DFT results

TaPd3 in P21/m
functional: PBEsol
density of states within about 0.4 eV of the Fermi level: 0.433 states/eV per atom

9R-barium ruthenium trioxide in R-3m, #166, substitutional Na on the Ba site (NaBa) (site 2 of 2), 1 out of 6
functional: PBEsol
density of states within about 0.4 eV of the Fermi level: 0.589 states/eV per atom